NbMoS$_4$ (R3m), +4.5% shear strain between [11-20] and [1-100] by HSE06+D3(BJ) -> density of states within about 0.2 eV of the Fermi level 0.328 states/eV per atom, energy relative to the unstrained cell 8.529 meV/atom, shear stress 3.721 GPa
Fe$_3$Pb$_2$ (R$\bar{3}$m), on the lattice of Fe3Sn2 by GGA-PBEsol -> density of states within about 0.2 eV of the Fermi level 0.552 states/eV per atom, spin polarisation near the Fermi level 17.14 %, largest spin moment on one atom 2.117 μB
HgCuBrI (P3m1) by WC -> density of states within about 0.2 eV of the Fermi level 0.869 states/eV per atom, mean Fermi velocity 2.084 10⁵ m/s
Zr$_2$Nb$_2$B$_3$ (C2/m) by r2SCAN+rVV10 -> density of states within about 0.2 eV of the Fermi level 0.457 states/eV per atom
TiPtSi2 (Pmmm), -3% uniaxial strain along [010], other dimensions held by r²SCAN -> density of states within about 0.2 eV of the Fermi level 0.516 states/eV per atom, mean Fermi velocity 5.010 10⁵ m/s, energy relative to the unstrained cell 10.24 meV/atom, uniaxial stress, positive in tension -7.648 GPa
Sc$_4$PtAu$_2$Ga (R$\bar{3}$m), on the lattice of Sc4PtCu2Ga by vdW-DF-cx -> density of states within about 0.2 eV of the Fermi level 0.665 states/eV per atom
LuIBr (P21/m) by rVV10+SOC -> density of states within about 0.2 eV of the Fermi level 0.669 states/eV per atom
MgCu$_3$ (Pmmn) by LAK -> density of states within about 0.2 eV of the Fermi level 0.274 states/eV per atom